Simulation summary

compound & theory & result \\
\hline
Im-3m Nb(110) on C2/m In2Ge2O7(110) & r²SCAN+rVV10 & shortest distance across 2.12 Å; interface dipole 0.140 eV \\
Fm-3m Ag(110) on Ima2 Sr2In2O5(100), fit 2 & r²SCAN+rVV10 & shortest distance across 2.09 Å \\
Pm-3m ZrRu(100) on I-42m Zr3GeO8(001) & r²SCAN+rVV10 & shortest distance across 2.16 Å; interface dipole 0.487 eV \\
NbN (100) (Fm$\bar{3}$m)/Rb$_{2}$O (110) (Fm$\bar{3}$m) junction, lattice match 4 & r²SCAN+rVV10 & shortest distance across 1.81 Å; interface dipole 2.37 eV \\
Im-3m V(100) on P-4m2 HgCdTe2(001) [zincblende (100)] & r²SCAN+rVV10 & shortest distance across 2.62 Å; interface dipole -0.515 eV \\
Pt$_{2}$Te$_{3}$ (0001) (R$\bar{3}$m)/Cs$_{2}$ZrCl$_{6}$ (110) (Fm$\bar{3}$m) junction, lattice match 2 & r²SCAN+rVV10 & shortest distance across 3.50 Å; interface dipole 0.106 eV \\
TiSi$_{2}$ (111) (Fddd)/Al$_{2}$O$_{3}$ (100) (C2/m) junction & r²SCAN+rVV10 & shortest distance across 2.80 Å; interface dipole 0.332 eV \\
W (100) (Im$\bar{3}$m)/Ba$_{2}$ZnAs$_{2}$ (010) (Ibam) junction, lattice match 2 & r²SCAN+rVV10 & shortest distance across 2.61 Å; interface dipole 2.50 eV \\
Im-3m Nb(110) on P21/c Pb2O3(100) & r²SCAN+rVV10 & shortest distance across 1.99 Å; interface dipole 0.0937 eV \\
YSi$_{2}$ (103) (I4$_{1}$/amd)/BaGeO$_{3}$ (001) (P2$_{1}$2$_{1}$2$_{1}$) junction & r²SCAN+rVV10 & shortest distance across 2.20 Å; interface dipole 2.27 eV \\
Fd-3m Si(111) on Fm-3m Tl2PtCl6(111) & r²SCAN+rVV10 & shortest distance across 2.10 Å \\
Fm-3m LaTe(100) on I-42d CuBS2(110) & r²SCAN+rVV10 & shortest distance across 2.76 Å; interface dipole -1.34 eV \\